{"formula": "Ba3C3N3Rh", "sg": "No. 176", "xc": "HSEsol", "calculated E_gap [eV]": 1.0}
{"formula": "GeSbTa", "sg": "No. 129", "xc": "r²SCAN", "calculated E_gap [eV]": 0.0}
{"formula": "Ni2CuSe6", "sg": "C2/m", "case": "+1% uniaxial strain along [010]", "xc": "HSE12", "calculated E_gap [eV]": 0.0}
{"formula": "Ba3Cu2O5", "sg": "No. 71", "xc": "PBEsol+DMFT", "calculated E_gap [eV]": 0.0}
{"formula": "Mo4NiPt", "sg": "No. 10", "xc": "PBEsol", "calculated E_gap [eV]": 0.0}
{"formula": "As2CuLaNaNi", "sg": "No. 187", "case": "-1.6% biaxial strain in the (0001) plane", "xc": "LDA", "calculated E_gap [eV]": 0.0}
{"formula": "HfO4Sn", "sg": "No. 31", "xc": "LDA", "calculated E_gap [eV]": 2.1}
{"formula": "Au2PdSn4", "sg": "No. 166", "case": "on the lattice of PdAu2In4", "xc": "SCAN", "calculated E_gap [eV]": 0.0}
{"formula": "Rn", "sg": "No. 229", "case": "at 1.5 GPa", "xc": "HSE06+D3", "calculated E_gap [eV]": 5.8}
{"formula": "AgZrPO5", "sg": "C2/c", "xc": "HSE06", "calculated E_gap [eV]": 4.7}
{"formula": "InNiPd4", "sg": "No. 65", "case": "at 6 GPa", "xc": "HSE06", "calculated E_gap [eV]": 0.0}
{"formula": "AsPdTeV2", "sg": "No. 11", "xc": "PBEsol", "calculated E_gap [eV]": 0.0}